With r²SCAN, we obtain for YNbAl (P4/nmm) a formation enthalpy of -0.27 eV per atom.

With r²SCAN+U+rVV10, we obtain for Cs$_{3}$VCl$_{6}$ (P2$_{1}$/c) a formation enthalpy of -2.00 eV per atom.